Calculations on the etch step (*O)3Si(CH3) + HF(g) + H2O(g) → (*O)2SiF(CH3) + *OH + H2O(g) (HF breaking the Si-O back bond, with H2O as the proton's relay) on Si-CH3-terminated α-cristobalite SiO2(101) at 4.9 groups nm⁻² (1.63 nm² cell) with HSE06-D3(BJ)//r²SCAN+rVV10 with a CCSD(T) cluster correction (remark: r2SCAN+rVV10 missed its lab check on barriers; a better way to the gas may need less) yield an effective activation energy Ea,eff (largest rise from any state to any subsequent state, desorption included) of 1.43 eV.